DFT results

Formula & Symmetry & Case & Theory & Remark & Result \\
\hline
cubic InP & F$\bar{4}$3m & In vacancy paired with an interstitial H atom, charge -2, atom: P with 3 In at 2.52 to 2.53 Å, 2.2 Å from the defect & r2SCAN meta-GGA & - & ground-state partial charge on phosphorus from Bader analysis -0.69 e; Bader charge difference Δq of P (defective minus pristine crystal) 0.13 e \\
wurtzite GaN & P6$_3$mc & F incorporated on the N sublattice paired with P incorporated on the N sublattice, charge 0, atom: P with 4 Ga at 2.22 to 2.28 Å, part of the defect & r2SCAN meta-GGA & - & ground-state partial charge on phosphorus from Bader analysis -1.03 e \\
IrAl & Pm$\bar{3}$m & one P atom captured by the Ir monovacancy, P adjacent to 8 Al and 6 Ir & r2SCAN meta-GGA & the real crystal is probably full of vacancies, unlike this ideal one & q$_{Bader}$(P) -1.28 e; phosphorus atomic volume V from Bader partitioning 18.3 Å3 \\
Ru(0001), with a quarter layer of O in hcp hollows (2×2) & - & P atom (in PH2; bonded to 2 H, and to 3 Ru of the surface) of reacted PH3 (split into PH2 (on Ru) and H (on Ru)), coverage 0.99 per nm² & r²SCAN on r²SCAN+rVV10 geometries & other products may be lower & initial-state Bader charge of P (no core hole) 0.99 e; Q$_{Bader}$ of P (final state, incl. core-hole charge) -0.02 e; increase in the adsorbate's Bader electron population with the core hole (an overestimate of the charge transfer) 1.01 \\